Simulation summary

compound	space group	theory	theoretical E_g [eV]	experiment
tetragonal Th2Pd	I4/mcm	r2SCAN meta-GGA	0.00	band gap = 0 eV (C16, a metal, no gap)